Computed values

formula; space group; functional; R at λ = 450 nm [%]; R at λ = 550 nm [%]; R at λ = 633 nm [%]; R at λ = 650 nm [%]
Ti2IrPd5; Pbam; r2SCAN meta-GGA; 63; 65; 65; 65
Ni2AuAl2; P4/mbm; r2SCAN meta-GGA; 55; 55; 55; 53
Hf3Ti2Sn3; P63/mcm, #193; r2SCAN meta-GGA; 44; 57; 54; 53
Heusler TmPd2In; -; r2SCAN meta-GGA; 23; 56; 74; 76
Zn3Al; C2/m; r2SCAN meta-GGA; 77; 74; 90; 91
La2Pt4AuGe3; P-4m2, #115; r2SCAN meta-GGA; 44; 45; 47; 51
MgIn12Bi3; P4/mmm, #123; r2SCAN meta-GGA; 82; 82; 82; 83
Y3Cu2In; P4/mmm, #123; r2SCAN meta-GGA; 47; 45; 47; 47
BaAgSn3; I4mm, #107; r2SCAN meta-GGA; 56; 57; 57; 57
Ti2NbAlB8; P6/mmm, #191; r2SCAN meta-GGA; 57; 57; 58; 58
CuSb; Cmcm, #63; r2SCAN meta-GGA; 54; 63; 65; 65
Mg6Au5Zn; Immm; r2SCAN meta-GGA; 88; 88; 87; 87
Ca2InSbN; P4/mmm; r2SCAN meta-GGA; 56; 49; 41; 39
Nd2Zn5Pb; Cmcm, #63; r2SCAN meta-GGA; 56; 51; 50; 52
Sc2ZrAl5; I4/mmm, #139; r2SCAN meta-GGA; 54; 60; 62; 62
La3CSb; Pm-3m, #221; r2SCAN+rVV10; 34; 28; 23; 24